Compound, Symmetry, Case, Theory, Remark, Highest zone-center phonon frequency [cm-1]
aluminium tantalate, #65, +1% (100) biaxial strain, DFT-PBE, without LO-TO splitting, 811
SiGeO4, #216, -, MACE-MPA-0 (machine-learned potential), without LO-TO splitting, 1115